| crystal | space group | case | functional | remark | atomic p spin population ρp (PAW sphere) [electrons] |
|---|---|---|---|---|---|
| InGaZnO₄ | P2/m | substitutional W impurity at the In site neighboring a Ga monovacancy, Ga and Zn ordered in rows, charge +1, spin 1/2, on the In site with 6 O at a mean 2.19 Å, about C1 symmetry, nucleus: O with 2 Ga at 1.90 to 1.91 Å and 1 Zn at 2.00 Å, 2.61 Å from the atom with the most spin | hybrid DFT (HSE06) | not fully relaxed | 0.028 |
| low quartz (SiO₂) | - | substitutional Ga impurity at the Si site, charge 0, spin 1/2, about C1 symmetry, nucleus: O with 1 Si at 1.69 Å and 1 Ga at 2.00 Å, with the most spin | hybrid DFT (HSE06) | HSE06, which gave the structure, may spread the hole too far | 0.680 |